DFT results

compound; symmetry; theory; result
TiCuRbSe2S; Cmcm; r2SCAN; "main component V_zz of the EFG tensor at Rb 5.05 ×10²¹ V/m²; quadrupole asymmetry parameter for rubidium 0.40; magnitude of the Rb quadrupole coupling constant 16.3 MHz; highest ν_NQR(Rb) 8.36 MHz; main component V_zz of the EFG tensor at Cu -1.96 ×10²¹ V/m²; quadrupole asymmetry parameter for copper 0.68"
intermetallic Y3IrAl3Sn2; P-62m; r2SCAN; "main component V_zz of the EFG tensor at Sn -16.0 ×10²¹ V/m²; quadrupole asymmetry parameter for tin 0.00"
Cu4Sr2GeSb3; P-4m2; r2SCAN; "main component V_zz of the EFG tensor at Sr 1.79 ×10²¹ V/m²; quadrupole asymmetry parameter for strontium 0.30; magnitude of the Sr quadrupole coupling constant 13.2 MHz; highest ν_NQR(Sr) 2.18 MHz; main component V_zz of the EFG tensor at Ge -17.0 ×10²¹ V/m²; quadrupole asymmetry parameter for germanium 0.00"
sodium cerium vanadium oxide NaCeVO5; C2/c; r2SCAN; "main component V_zz of the EFG tensor at V -1.39 ×10²¹ V/m²; quadrupole asymmetry parameter for vanadium 0.99; magnitude of the V quadrupole coupling constant 1.75 MHz; highest ν_NQR(V) 0.336 MHz"
calcium bismuth vanadium oxide CaBiVO5; Pbca; r2SCAN; "main component V_zz of the EFG tensor at Ca -1.21 ×10²¹ V/m²; quadrupole asymmetry parameter for calcium 0.26; magnitude of the Ca quadrupole coupling constant 1.19 MHz; highest ν_NQR(Ca) 0.254 MHz; main component V_zz of the EFG tensor at Bi -66.1 ×10²¹ V/m²; quadrupole asymmetry parameter for bismuth 0.42"
SnHgK2Te2Se2; Fmm2; r²SCAN+rVV10; "main component V_zz of the EFG tensor at K 1.35 ×10²¹ V/m²; quadrupole asymmetry parameter for potassium 0.53; magnitude of the K quadrupole coupling constant 1.97 MHz; highest ν_NQR(K) 1.03 MHz; main component V_zz of the EFG tensor at Sn 2.76 ×10²¹ V/m²; quadrupole asymmetry parameter for tin 0.54"
intermetallic MgNbPd4; C2/m; r2SCAN; "main component V_zz of the EFG tensor at Mg 0.94 ×10²¹ V/m²; quadrupole asymmetry parameter for magnesium 0.85; magnitude of the Mg quadrupole coupling constant 4.53 MHz; highest ν_NQR(Mg) 1.23 MHz; main component V_zz of the EFG tensor at Nb -1.66 ×10²¹ V/m²; quadrupole asymmetry parameter for niobium 0.93"
calcium lead manganese selenide CaPbMnSe3; Cmcm; r²SCAN+rVV10; "main component V_zz of the EFG tensor at Mn -1.41 ×10²¹ V/m²; quadrupole asymmetry parameter for manganese 0.89; magnitude of the Mn quadrupole coupling constant 11.2 MHz; highest ν_NQR(Mn) 3.02 MHz"
intermetallic LaMgCu; C2/m; r2SCAN; "main component V_zz of the EFG tensor at La 3.98 ×10²¹ V/m²; quadrupole asymmetry parameter for lanthanum 0.69; magnitude of the La quadrupole coupling constant 19.8 MHz; highest ν_NQR(La) 4.03 MHz; main component V_zz of the EFG tensor at Mg 0.71 ×10²¹ V/m²; quadrupole asymmetry parameter for magnesium 0.79"
Sc4As3S; Cmmm; r2SCAN; "main component V_zz of the EFG tensor at S 0.62 ×10²¹ V/m²; quadrupole asymmetry parameter for sulfur 0.43; magnitude of the S quadrupole coupling constant 1.04 MHz; highest ν_NQR(S) 0.538 MHz"
La8P3Te4S; R-3m; r²SCAN+rVV10; "main component V_zz of the EFG tensor at P -0.34 ×10²¹ V/m²; quadrupole asymmetry parameter for phosphorus 0.94; main component V_zz of the EFG tensor at S 0.20 ×10²¹ V/m²; quadrupole asymmetry parameter for sulfur 0.00; magnitude of the S quadrupole coupling constant 0.339 MHz; highest ν_NQR(S) 0.169 MHz"
intermetallic PtAuZn4; C2/m; r2SCAN; "main component V_zz of the EFG tensor at Zn 2.89 ×10²¹ V/m²; quadrupole asymmetry parameter for zinc 0.96; magnitude of the Zn quadrupole coupling constant 8.52 MHz; highest ν_NQR(Zn) 2.27 MHz"
manganese cobalt boride Mn2CoB2; Cmmm; r2SCAN; "main component V_zz of the EFG tensor at Mn 1.44 ×10²¹ V/m²; quadrupole asymmetry parameter for manganese 0.25; magnitude of the Mn quadrupole coupling constant 11.5 MHz; highest ν_NQR(Mn) 3.40 MHz; main component V_zz of the EFG tensor at Co -2.14 ×10²¹ V/m²; quadrupole asymmetry parameter for cobalt 0.26"
cesium yttrium beryllium selenide CsYBeSe3; Cmcm; r²SCAN+rVV10; "main component V_zz of the EFG tensor at Be -0.37 ×10²¹ V/m²; quadrupole asymmetry parameter for beryllium 0.45; magnitude of the Be quadrupole coupling constant 0.475 MHz; highest ν_NQR(Be) 0.246 MHz"
cerium ruthenium hydride CeRuH5; Immm; r2SCAN; "main component V_zz of the EFG tensor at Ru 23.2 ×10²¹ V/m²; quadrupole asymmetry parameter for ruthenium 0.15; magnitude of the Ru quadrupole coupling constant 258 MHz; highest ν_NQR(Ru) 77.1 MHz"
manganese iron silicide Mn3FeSi4; R3; r2SCAN; "main component V_zz of the EFG tensor at Mn -1.34 ×10²¹ V/m²; quadrupole asymmetry parameter for manganese 0.31; magnitude of the Mn quadrupole coupling constant 10.7 MHz; highest ν_NQR(Mn) 3.15 MHz; main component V_zz of the EFG tensor at Fe -1.90 ×10²¹ V/m²; quadrupole asymmetry parameter for iron 0.00"